- AuPdSn [No. 44]: DFT-PBEsol bulk modulus B0 62 GPa
- Ba2MgSbO6 [No. 225]: DFT-PBEsol bulk modulus B0 120 GPa
- TiMo5AlAg [Pmm2]: PET-MAD-S 1.6 (machine-learned potential) bulk modulus B0 178 GPa
- Zr4TeS3 [No. 25]: MACE-MPA-0 (machine-learned potential) bulk modulus B0 140 GPa